First-principles data

ScVFe2 [P4/mmm] by r²SCAN -> bulk modulus 96 GPa